Calculated properties

| Compound | Symmetry | Case | Functional | Remark | Result |
|---|---|---|---|---|---|
| Fe5Ni2 | #12 | - | DFT (r2SCAN) | doubtful: it includes the strain energy of another functional's geometry | formation energy from the elements -0.01 eV per atom |
| Fe2MnNi5 | #47 | - | DFT (r2SCAN) | doubtful: it includes the strain energy of another functional's geometry | formation energy from the elements -0.11 eV per atom |
| Li2AgF3 | #164 | under an applied pressure of 6 GPa | EV93 | - | conduction-band effective mass 1.22 m_e |
| Zr3Pt2NiSi3 | #156 | - | DFT (r2SCAN) | - | harmonic average of the effective mass of holes over crystal directions 0.615 m_e; G_VRH 73.62 GPa; modulus of elasticity (Hill average) 191.8 GPa; elastic tensor component C11 260.5 GPa; elastic tensor component C12 115.3 GPa |
| Fe2PdMn6 | #12 | +1.6% equibiaxial strain in (001) | DFT (PBEsol) | not the ground state; doubtful | lattice parameter a 8.041 Å; b 3.547 Å; unit-cell edge length c 7.512 Å; ρ 9.040 g/cm^3; average nearest-neighbour interatomic distance 2.404 Å; shortest center-to-vertex distance in the Mn coordination polyhedron 2.369 Å |
| HfNb3O8 | #166 | +1% equibiaxial strain in (0001) | DFT (r2SCAN) | - | DOS within ~0.4 eV of E_F 0.693 states/eV per atom |
| BaIrSiO6 | P312 | +2.25% shear strain between [0001] and [11-20] | hybrid DFT (HSE06) | doubtful | calculated energy band gap 0.95 eV |
| Re3MoS4Te4 | #160 | - | DFT-LDA | doubtful: it includes the strain energy of another functional's geometry | formation energy from the elements -0.53 eV per atom |
| C4H10N2O4 | #56 | +1% equibiaxial strain in (010) | HSE06+D3(BJ) | - | calculated minimum direct band gap 7.008 eV |
| Sr4Ag3Sn | #25 | - | DFT (r2SCAN) | - | DOS within ~0.2 eV of E_F 0.672 states/eV per atom |
| Ru3Co2Rh3 | #25 | shear strain of +1.5% between the [010] and [001] directions | DFT (PBEsol) | - | DOS within ~0.2 eV of E_F 1.240 states/eV per atom; spin polarization near E_F 3.48 %; largest atomic spin magnetic moment 1.234 μ_B; ΔE vs. the undeformed cell 0.897 meV atom⁻¹; shearing stress 1.526 GPa |
| Pd2CuSn | #123 | - | rev-vdW-DF2 | - | V/N 16.0 Å³/atom |